Simulation summary

With B2GP-PLYP-D3(BJ)//ωB97X-D3(BJ), we obtain for dissociative electron capture by gaseous SiHFClI to give SiHFI + Cl⁻ (remark: not checked against measurements) a thermochemical reaction threshold ΔE(0 K) of 1.16 eV.

With B2GP-PLYP-D3(BJ)//ωB97X-D3(BJ), we obtain for dissociative electron capture by gaseous GeBr4 to give GeBr3 + Br⁻ (remark: not checked against measurements) a thermochemical reaction threshold ΔE(0 K) of -0.17 eV.

Calculations on Cl⁻ formation from gaseous YOCl by electron-induced ion-pair dissociation, leaving YO⁺ with CCSD(T)//ωB97X-D3(BJ) (remark: not checked against measurements) yield a thermochemical reaction threshold ΔE(0 K) of 7.22 eV.

With r2SCAN-D4//ωB97X-D3(BJ), we obtain for dissociative ionization of gaseous Mo(CO)(PF3) by electron impact to give Mo(CO) + PF3⁺ + 2 e⁻ (remark: not checked against measurements; a ground state's spin is unsure) a thermochemical reaction threshold ΔE(0 K) of 12.66 eV.

With B2GP-PLYP-D3(BJ)//ωB97X-D3(BJ), we obtain for the gas-phase ion-pair process e⁻ + Fe(CO)(NO) → Fe(CO)⁺ + NO⁻ + e⁻ (remark: not checked against measurements) a thermochemical reaction threshold ΔE(0 K) of 8.05 eV.

With CCSD(T)//ωB97X-D3(BJ), we obtain for dissociative electron capture by gaseous RuOF3 to give RuOF2 + F⁻ (remark: not checked against measurements; some of this molecule's thresholds have a large triples correction) a thermochemical reaction threshold ΔE(0 K) of -0.46 eV.

Calculations on the gas-phase ion-pair formation e⁻ + GeH2(PMe3) → GeH2⁻ + PMe3⁺ + e⁻ with PBE0-D3(BJ)//ωB97X-D3(BJ) (remark: not checked against measurements) yield a thermochemical reaction threshold ΔE(0 K) of 8.04 eV.

Calculations on the gas-phase dissociative ionization e⁻ + Cu(NHMe) → Cu + NHMe⁺ (rearranged) + 2 e⁻ with CCSD(T)//ωB97X-D3(BJ) (remark: not checked against measurements) yield a thermochemical reaction threshold ΔE(0 K) of 8.27 eV.

Calculations on the gas-phase DEA reaction SiHBrI + e⁻ → SiHBr⁻ + I with ωB97M-V//ωB97X-D3(BJ) (remark: not checked against measurements) yield a thermochemical reaction threshold ΔE(0 K) of 0.51 eV.

Calculations on the gas-phase electron-impact dissociative ionization SnCl4(PH3) + e⁻ → Cl⁺ + SnCl3(PH3) + 2e⁻ with ωB97M-V//ωB97X-D3(BJ) (remark: not checked against measurements) yield a thermochemical reaction threshold ΔE(0 K) of 16.46 eV.

With CCSD(T)//ωB97X-D3(BJ), we obtain for the gas-phase dissociative electron attachment e⁻ + PO2I → POI⁻ + O (remark: not checked against measurements) a thermochemical reaction threshold ΔE(0 K) of 3.28 eV.

Calculations on the gas-phase EI fragmentation CF2I2 + e⁻ → [CF2I]⁺ + I + 2e⁻ with r2SCAN-D4//ωB97X-D3(BJ) yield a thermochemical reaction threshold ΔE(0 K) of 10.04 eV.

Calculations on the gas-phase reaction e + Ge(CF3) → CF3⁺ + Ge + 2e with CCSD(T)//ωB97X-D3(BJ) (remark: not checked against measurements; an atom's spin-orbit lowering may be too small) yield a thermochemical reaction threshold ΔE(0 K) of 11.59 eV.

Calculations on the gas-phase dissociative ionization e⁻ + ZrF(NMe2) → Zr(NMe2) + F⁺ + 2 e⁻ with r2SCAN-D4//ωB97X-D3(BJ) (remark: not checked against measurements; a ground state's spin is unsure) yield a thermochemical reaction threshold ΔE(0 K) of 24.45 eV.

With B2GP-PLYP-D3(BJ)//ωB97X-D3(BJ), we obtain for the gas-phase EI fragmentation HfBr3 + e⁻ → [HfBr2]⁺ + Br + 2e⁻ (remark: not checked against measurements) a thermochemical reaction threshold ΔE(0 K) of 11.88 eV.

With B2GP-PLYP-D3(BJ)//ωB97X-D3(BJ), we obtain for the gas-phase dissociative electron attachment e⁻ + OsH → Os + H⁻ (remark: not checked against measurements) a thermochemical reaction threshold ΔE(0 K) of 2.00 eV.

Calculations on the gas-phase dissociative electron attachment e⁻ + HfH(iPr)3 → Hf(iPr)3 + H⁻ with r2SCAN-D4//ωB97X-D3(BJ) (remark: not checked against measurements) yield a thermochemical reaction threshold ΔE(0 K) of 2.81 eV.

Calculations on the gas-phase DEA reaction RuCl2Br2 + e⁻ → RuClBr2⁻ + Cl with CCSD(T)//ωB97X-D3(BJ) (remark: not checked against measurements; a large triples correction) yield a thermochemical reaction threshold ΔE(0 K) of -1.38 eV.

With PBE0-D3(BJ)//ωB97X-D3(BJ), we obtain for the gas-phase dissociative ionization e⁻ + Pt(CO)3 → Pt(CO)2⁺ + CO + 2 e⁻ (remark: not checked against measurements) a thermochemical reaction threshold ΔE(0 K) of 10.11 eV.

With r2SCAN-D4//ωB97X-D3(BJ), we obtain for the gas-phase dissociative ionization e⁻ + SiHCl2Br → SiHClBr + Cl⁺ + 2 e⁻ (remark: not checked against measurements) a thermochemical reaction threshold ΔE(0 K) of 17.57 eV.

With PBE0-D3(BJ)//ωB97X-D3(BJ), we obtain for the gas-phase ion-pair formation e⁻ + TaF4(NHtBu) → TaF3(NHtBu)⁺ + F⁻ + e⁻ (remark: not checked against measurements) a thermochemical reaction threshold ΔE(0 K) of 9.00 eV.

With CCSD(T)//ωB97X-D3(BJ), we obtain for the gas-phase dissociative ionization e⁻ + InMe2(vinyl) → InMe(vinyl)⁺ + CH3 + 2 e⁻ (remark: not checked against measurements) a thermochemical reaction threshold ΔE(0 K) of 8.67 eV.

With PBE0-D3(BJ)//ωB97X-D3(BJ), we obtain for the gas-phase dissociative ionization e⁻ + Cu(OMe) → Cu⁺ + OCH3 + 2 e⁻ (remark: not checked against measurements) a thermochemical reaction threshold ΔE(0 K) of 10.22 eV.

Calculations on the gas-phase electron-impact dissociative ionization SiHI2 + e⁻ → I⁺ + SiHI + 2e⁻ with B2GP-PLYP-D3(BJ)//ωB97X-D3(BJ) (remark: not checked against measurements) yield a thermochemical reaction threshold ΔE(0 K) of 12.24 eV.

With B2GP-PLYP-D3(BJ)//ωB97X-D3(BJ), we obtain for the gas-phase dissociative ionization e⁻ + EtCHO → CH3CH2CO⁺ + H + 2 e⁻ (parent molecule: propanal) (remark: this method's mean absolute error is over its lab check's limit) a thermochemical reaction threshold ΔE(0 K) of 10.41 eV.

With CCSD(T)//ωB97X-D3(BJ), we obtain for the gas-phase electron-impact dissociative ionization SbHBr2 + e⁻ → Br⁺ + SbHBr + 2e⁻ (remark: not checked against measurements) a thermochemical reaction threshold ΔE(0 K) of 14.35 eV.

Calculations on the gas-phase ion-pair formation e⁻ + Ga(iPr)3 → Ga(iPr)2⁺ + iPr⁻ + e⁻ with PBE0-D3(BJ)//ωB97X-D3(BJ) (remark: not checked against measurements) yield a thermochemical reaction threshold ΔE(0 K) of 8.64 eV.

With r2SCAN-D4//ωB97X-D3(BJ), we obtain for the gas-phase dissociative ionization e⁻ + SiCl2(PMe3) → SiCl2⁺ + PMe3 + 2 e⁻ (remark: not checked against measurements) a thermochemical reaction threshold ΔE(0 K) of 10.55 eV.

With r2SCAN-D4//ωB97X-D3(BJ), we obtain for the gas-phase DEA reaction CBrI2 + e⁻ → CBrI⁻ + I (remark: not checked against measurements) a thermochemical reaction threshold ΔE(0 K) of -0.33 eV.

Calculations on dissociative ionization of gaseous RhF(NH2) by electron impact to give RhF + NH2⁺ + 2 e⁻ with PBE0-D3(BJ)//ωB97X-D3(BJ) (remark: not checked against measurements; a ground state's spin is unsure) yield a thermochemical reaction threshold ΔE(0 K) of 13.96 eV.

Calculations on the gas-phase dissociative electron attachment e⁻ + GeMeCl3 → GeMeCl2 + Cl⁻ with r2SCAN-D4//ωB97X-D3(BJ) (remark: not checked against measurements) yield a thermochemical reaction threshold ΔE(0 K) of 0.37 eV.

Calculations on the gas-phase DEA reaction AsH2 + e⁻ → AsH⁻ + H with r2SCAN-D4//ωB97X-D3(BJ) (remark: not checked against measurements) yield a thermochemical reaction threshold ΔE(0 K) of 1.88 eV.